First-principles data

gaseous MoCp2(NH2)2, name: diamidobis(cyclopentadienyl)molybdenum | ωB97M-V//ωB97X-D3(BJ) | ground-state spin multiplicity 1
diplatinum silicide in I4/mmm, tetragonal, Si self-interstitial (Si<sub>i</sub>) | PBEsol + transition-state theory with r²SCAN vibrations (remark: the same calculation in r2SCAN missed its lab check on diffusion in compounds) | log10 of the defect's own diffusion coefficient in cm²/s at 300 °C (in the basal plane) -13.2
surface reaction SiH<sub>2</sub>Br_ads → SiH<sub>2</sub>_ads + Br_ads on single-crystal Mo(321) | rev-vdW-DF2 (remark: this method missed its lab check) | activation barrier from the adsorbed reactant 0.12 eV
binding of the CN⁻ anion to [Zn(H<sub>2</sub>O)<sub>6</sub>]²⁺ yielding [Zn(CN)(H<sub>2</sub>O)<sub>5</sub>]⁺ + H<sub>2</sub>O in water, ligand, in any protonation state: cyanide | ωB97M-V/SMD//B3LYP-D4 with no outer waters (remark: this method missed its lab check; the method's mean absolute error on like measurements is 8.1 log units) | log10 of the binding constant at 25 °C 10.2 | standard Gibbs energy of reaction at 25 °C -58.0 kJ/mol
interstitial nitrogen at the coincidence interface joining Si-terminated NiSi<sub>2</sub>(111) and Ta-terminated WC-type TaN(0001), one solute per 0.88 nm² of interface, lattice-matched at 7:12 surface cells with a 10.9° twist, mismatch strain of -1% and -1% taken up by TaN | PBEsol (remark: not checked against measurements; an idealized interface, with no sites tried inside the TaN) | segregation energy from an interstitial site in bulk NiSi2 (negative if bound) (most stable site) -2.31 eV
amorphous Si<sub>3</sub>N<sub>4</sub> surface with 4.3 NH<sub>2</sub> nm⁻² and 4.3 NH nm⁻², reaction N-H* + MoO2(acac)2 → N-MoO(OH)(acac)2* (MoO2(acac)2 = bis(acetylacetonato)dioxomolybdenum), 2.33 nm² surface unit cell, gas-phase pressure of 10 Pa | transition-state theory on rev-vdW-DF2//r²SCAN+rVV10 (remark: this method missed its lab check on sticking probabilities; its edge-sharing tetrahedra may be unusually reactive; one patch of a glass that a learned potential made; the slab has a lower form; with estimated vibrations) | log10 of the rate constant of the reaction from the adsorbed state in s⁻¹ (250 °C) 5.3
amorphous phase of In-Ga-Zn-O with 1:2:1 cation stoichiometry, Zn atom (bonded to 5 O at 1.96 to 2.27 Å), quenched structure 3, no defects | r²SCAN with semicore states (remark: such values missed their lab check; a learned potential made the glass; the sign means little, as η is near 1) | quadrupole coupling C_Q of ⁶⁷Zn 16.4 MHz
Al<sub>7</sub>InN<sub>8</sub> in Cm, monoclinic, Be atom occupying an In lattice site (Be<sub>In</sub>), ordered alloy | r2SCAN | unpaired electrons (charge 0) 1 | unpaired electrons (charge -1) 0.0